Simulation summary

With PET-OMat-S (machine-learned potential), we obtain for UPdSb2 [P4/nmm] (remark: not the ground state) a lowest optical phonon at the zone centre (negative if imaginary) of 47.66 cm⁻¹.
With PBEsol, we obtain for Ca2Zn4AlSi3 [C222, No. 21] (remark: doubtful) a density of states within about 0.2 eV of the Fermi level of 0.216 states/eV per atom.
With r2SCAN, we obtain for stannite Cu2CdGeSe4 [I-42m] (-1.5% biaxial strain in the (100) plane) (remark: doubtful: the gap is so narrow that the bands may be crossed or inverted) a computed smallest direct gap of 0.142 eV. As measured, unstrained Cu2CdGeSe4 (α, stannite type, I-42m) has a band gap of 1.29 eV.
Calculations on SO2 [Aea2] with HSE06+D3(BJ) (remark: doubtful: it includes the strain energy of another functional's geometry) yield an energy of formation of -1.1 eV per atom.